{"compound": "Cd10SeSTe8", "space_group": "Pm", "method": "DFT (PBEsol)", "hole effective mass (harmonic mean over directions) [m_0]": 0.125, "formation energy referenced to the R3m phases of Cd5STe4 and Cd5SeTe4 [meV/atom]": -0.476}
{"compound": "Zn3CdTe2Se2", "space_group": "Cmm2", "method": "DFT (PBEsol)", "hole effective mass (harmonic mean over directions) [m_0]": 0.179, "formation energy referenced to the P-43m phases of Zn3CdTe4 and Zn3CdSe4 [meV/atom]": 19.51}
{"compound": "KNaTa2O6", "space_group": "R3", "method": "DFT (r2SCAN)", "remark": "doubtful", "hole effective mass (harmonic mean over directions) [m_0]": 3.568}
{"compound": "GeCSi4", "space_group": "P-1", "method": "DFT (r2SCAN)", "hole effective mass (harmonic mean over directions) [m_0]": 0.284}